First-principles data

When the reaction Zr* + 4 F* + Si(CH3)3(OCH3)(g) → Zr vacancy + ZrF3(OCH3)(g) + SiF(CH3)3(g) at a top Zr atom (originally bonded to 6 F) on ZrF4 in amorphous form (lateral cell area of 1.39 nm²) is calculated with rev-vdW-DF2//r2SCAN+rVV10 (remark: r2SCAN+rVV10 missed its lab check on which materials etch; one site of one small amorphous model), the net reaction energy per atom removed is 2.23 eV.
When the reaction Rh* + 3 Hacac(g) → Rh(acac)3(g) + 1.5 H2(g) at the added Rh atom (originally bonded to 3 Rh) on adatom on Rh(111) (lateral cell area of 1.55 nm²) is calculated with rev-vdW-DF2//r2SCAN+rVV10 (remark: not checked against measurements; its electronic state is in doubt; r2SCAN+rVV10's magnetism here may be an artefact), the net reaction energy per atom removed is -0.80 eV.
We ran ωB97M-V//r2SCAN+rVV10 on the etch reaction CuCl(s) + en(g) → CuCl(en)(g) (en = ethylenediamine) of bulk solid phase of CuCl (F-43m) (remark: only r2SCAN+rVV10 has a lab check's verdict) and found that its net reaction energy per atom removed is 0.42 eV.
When the etch reaction MnCl2(s) + H2(g) → MnHCl(g) + HCl(g) of bulk solid phase of MnCl2 (R-3m) is calculated with r2SCAN+rVV10, the net reaction energy per atom removed is 4.04 eV.
When the etch reaction FeF3(s) + 3 HCl(g) → FeCl3(g) + 3 HF(g) of bulk solid phase of FeF3 (R-3c) is calculated with ωB97M-V//r2SCAN+rVV10 (remark: only r2SCAN+rVV10 has a lab check's verdict), the net reaction energy per atom removed is 2.12 eV.
We ran r2SCAN+rVV10 on the reaction Pb* + 2 F* + 2 H(Me2amd)(g) → Pb vacancy + Pb(Me2amd)2(g) + 2 HF(g) (Me2amd = N,N'-dimethylacetamidinate) at a top Pb atom (originally bonded to 7 F) on β-PbF2(111) surface (lateral cell area of 1.35 nm²) (remark: this method missed its lab check on which materials etch; may include a rearrangement of the surface; the vacancy's form may be peculiar to r2SCAN+rVV10) and found that its net reaction energy per atom removed is 3.32 eV.
When the etch reaction 1/2 Al2O3(s) + 3 HCl(g) + DME(g) → AlCl3(DME)(g) + 1.5 H2O(g) (DME = 1,2-dimethoxyethane) of bulk solid phase of Al2O3 (R-3c) is calculated with ωB97M-V//r2SCAN+rVV10 (remark: only r2SCAN+rVV10 has a lab check's verdict), the net reaction energy per atom removed is 0.11 eV.
We ran RPBE//r2SCAN+rVV10 on the reaction Ba* + 2 F* + 2 Si(CH3)3(OCH3)(g) → Ba vacancy + Ba(OCH3)2(g) + 2 SiF(CH3)3(g) at a top Ba atom (originally bonded to 7 F) on BaF2(111) slab (lateral cell area of 1.48 nm²) (remark: r2SCAN+rVV10 missed its lab check on which materials etch) and found that its net reaction energy per atom removed is 4.61 eV.
When the reaction Ga* + 3 F* + 3 CF3COOH(g) → Ga vacancy + Ga(CF3COO)3(g) + 3 HF(g) at a top Ga atom (originally bonded to 3 F and 2 O) on fluorinated β-Ga2O3(010), with 11.6 F per nm² (1.37 nm² cell) is calculated with ωB97M-V//r2SCAN+rVV10 (remark: r2SCAN+rVV10 missed its lab check on which materials etch; the surface is metastable, as it has a lower form), the net reaction energy per atom removed is 4.43 eV.
We ran HSE06-D3(BJ)//r2SCAN+rVV10 on the reaction Pd* + 2 Cl* + 2 Hhfac(g) → Pd vacancy + Pd(hfac)2(g) + 2 HCl(g) at a top Pd atom (originally bonded to 4 Cl) on α-PdCl2(110) slab (lateral cell area of 1.55 nm²) (remark: r2SCAN+rVV10 missed its lab check on which materials etch) and found that its net reaction energy per atom removed is 4.24 eV.
When the reaction Al* + 3 F* + Hhfac(g) → Al vacancy + AlF2(hfac)(g) + HF(g) at a top Al atom (originally bonded to 6 F) on α-AlF3(01-12) at its sixfold site (1.92 nm² cell) is calculated with RPBE//r2SCAN+rVV10 (remark: r2SCAN+rVV10 missed its lab check on which materials etch), the net reaction energy per atom removed is 2.67 eV.
We ran RPBE//r2SCAN+rVV10 on the etch reaction SnF4(s) + 4 HBr(g) → SnBr4(g) + 4 HF(g) of bulk solid phase of SnF4 (I4/mmm) (remark: only r2SCAN+rVV10 has a lab check's verdict) and found that its net reaction energy per atom removed is -1.77 eV.
When the etch reaction SrF2(s) + 2 HBr(g) → SrBr2(g) + 2 HF(g) of bulk solid phase of SrF2 (Fm-3m) is calculated with rev-vdW-DF2//r2SCAN+rVV10 (remark: only r2SCAN+rVV10 has a lab check's verdict), the net reaction energy per atom removed is 3.64 eV.
We ran RPBE//r2SCAN+rVV10 on the reaction Hf* + 4 F* + Sn(acac)2(g) → Hf vacancy + HfF3(acac)(g) + SnF(acac)(g) at a top Hf atom (originally bonded to 6 F; already out on the surface, 6.3 Å from its lattice site) on F-covered monoclinic HfO2(-111), 18.3 F atoms/nm² (rebuilt surface, 1.31 nm² simulation cell) (remark: r2SCAN+rVV10 missed its lab check on which materials etch; the surface has many rebuilt forms, and lower ones may exist; the surface is metastable, as it has a lower form) and found that its net reaction energy per atom removed is 0.39 eV.
When the etch reaction ZnF2(s) + 2 PEt3(g) → ZnF2(PEt3)2(g) of bulk solid phase of ZnF2 (P42/mnm) is calculated with ωB97M-V//r2SCAN+rVV10 (remark: only r2SCAN+rVV10 has a lab check's verdict), the net reaction energy per atom removed is 0.57 eV.
We ran HSE06-D3(BJ)//r2SCAN+rVV10 on the reaction Fe* + 3 CH3OH(g) → Fe vacancy holding 3 H + Fe(OCH3)3(g) at a top Fe atom (originally bonded to 5 O) on adsorbate-free α-Fe2O3(01-12) (lateral cell area of 1.35 nm²) (remark: r2SCAN+rVV10 missed its lab check on which materials etch) and found that its net reaction energy per atom removed is 0.30 eV.